Task: estimate the DFT (LDA) result for LiAuS in Cmcm.
Answer: bulk modulus 35 GPa

Task: estimate the PET-MAD-S 1.6 (machine-learned potential) result for KGaSi in P6̄m2.
Answer: bulk modulus 36 GPa

Q: What does HSE12s give for EuLiSF in P4/nmm?
A: The bulk modulus is 55 GPa.

Task: estimate the DFT-PBEsol result for In₂Ga₅AlAs₈ in P3m1.
Answer: bulk modulus 64 GPa

Q: What does PET-MAD-S 1.6 (machine-learned potential) give for ZnY₂Sc in P4/mmm?
A: The bulk modulus is 49 GPa.

Q: What does DFT-PBEsol give for Y4Bi3Sb in Cmmm?
A: The bulk modulus is 61 GPa.

Q: What does DFT (LDA) give for Rb₂CaCl₂I₂ in I4/mmm?
A: The bulk modulus is 21 GPa.

Task: estimate the DFT-HSE06 result for BaLaZn₂Ge₂ in P3̄m1.
Answer: bulk modulus 57 GPa

Task: estimate the PET-OMat-S (machine-learned potential) result for CoAu₅ in Cmmm (remark: not the ground state; doubtful: it relaxed to a cell whose proportions differ from the given one's by over 8%).
Answer: bulk modulus 133 GPa

Task: estimate the optB88-vdW result for Mg2AuAs in Fm-3m.
Answer: bulk modulus 71 GPa

Q: What does SevenNet-l3i5 (machine-learned potential) give for Ta₆Cr₂MoCo₃ in Immm?
A: The bulk modulus is 210 GPa.

Q: What does PET-OMAD-S (machine-learned potential) give for Cu₃In₄ in Cmmm?
A: The bulk modulus is 72 GPa.